Simulation summary

* rhombohedral Ge4PbSi3 in R3m, no. 160: PET-MAD-S 1.6 (machine-learned potential) volume 24 Å³/atom
* trigonal Au9HfNb2 in P-3m1, no. 164: MACE-MPA-0 (machine-learned potential) formation energy 0.1 eV/atom
* tetragonal Au2BeSiTe4 in I-4, no. 82: LAK calculated band gap 0.5 eV
* monoclinic HfS2Se2Te2Zr2 in Cm, no. 8: r²SCAN+D3(BJ) density of states within about 0.2 eV of the Fermi level 0.100 states/eV per atom